MACE-MPA-0 (machine-learned potential) run on LiCdAs (space group R-3m, no. 166) (remark: doubtful: it includes the strain energy of another functional's geometry) finished: enthalpy of formation = -0.31 eV per atom
HISS+SOC run on ZnGa2SeS3 (space group Cm, no. 8) finished: m_e* = 0.22 m_e
r2SCAN+SOC run on LaYV2O8 (space group I-4m2, no. 119), at 9 GPa finished: volume = 13.4 Å³/atom
PBEsol+DMFT run on RuCuZn2 (space group Fm-3m) finished: max. long-lived d moment (PM state) = 0.079 μ_B, largest instantaneous d-shell moment m_inst = 1.309 μ_B, QP mass enhancement = 1.151